Simulation summary

Formula & System & Method & Remark & Result \\
\hline
(101) surface of α-cristobalite SiO$_{2}$ with 4.9 Q³ silanols/nm² & band of the antisymmetric Si-H stretch of SiH2 bonded to I and O (one mode per cell) at the reacting site before the step O-SiH2I* + H2O → O-SiH2(OH)* + HI (earlier: SiH2I2 binds at O-H and loses I as HI), simulation cell of 1.6 nm² & rev-vdW-DF2 & - & average bond length for the stretching mode 1.483 Å \\
(2×1)-reconstructed Si(100) surface with each dimer atom capped by a single H & band of the C-C stretch of CH3 bonded to C (mixed with the rock of CH3 bonded to N; rock of CH3 bonded to C; one mode per cell) at the reacting site after the step Si-H* + Hf(NEtMe)4 → Si-NEtMe* + HfH(NEtMe)3, simulation cell of 1.2 nm² & PBEsol & the product may have lower forms & average bond length for the stretching mode 1.519 Å \\
β-phase Si$_{3}$N$_{4}$ (0001) surface with areal densities of 6.0 NH$_{2}$/nm² and 6.0 NH/nm² & band of the Si-C stretch of CH3 bonded to Si (mixed with the skeletal bend at Si bonded to C and three N; rock of CH3 bonded to Si; the lower in wavenumber of 2 such; one mode per cell) at the reacting site after the step N-H* + SiMe2(NMe2)2 → N-SiMe(NMe2)2* + CH4, simulation cell of 1.5 nm² & r²SCAN+rVV10 & the product may have lower forms & average bond length for the stretching mode 1.871 Å; Cartesian interatomic force constant along the bond 14.3 eV/Å²; relative contribution of the named vibration to the band 25 % \\